MgAg2Au (P4/mmm) was studied in DFT (r2SCAN), where its reflectance (450 nm) equals 84 %, its reflectance (550 nm) equals 88 %, its reflectance (633 nm) equals 85 % and its reflectance (650 nm) equals 84 %.

Within DFT (r2SCAN), CaPdZn (C2/m) is found to have a reflectance (450 nm) of 54 %, a reflectance (550 nm) of 66 %, a reflectance (633 nm) of 68 % and a reflectance (650 nm) of 68 %.

Sc3Pt4In (Pmma) was studied in DFT (r2SCAN), where its reflectance (450 nm) equals 27 %, its reflectance (550 nm) equals 44 %, its reflectance (633 nm) equals 66 % and its reflectance (650 nm) equals 69 %.

Au2SnBi (Pm) was studied in DFT (r2SCAN), where its reflectance (450 nm) equals 70 %, its reflectance (550 nm) equals 73 %, its reflectance (633 nm) equals 77 % and its reflectance (650 nm) equals 78 %.